Calculated properties

[r²SCAN+rVV10] (2,4-dimethylpentadienyl)(ethylcyclopentadienyl)ruthenium adsorbed on Mo(110), with half a layer of O in threefold hollows (2×1), coverage 0.89 per nm², intact: closest bonding distance of adsorbate H to surface Mo = 2.28 Å, largest Ru-C bond length change upon adsorption = 0.039 Å, largest C-H bond length change upon adsorption = 0.015 Å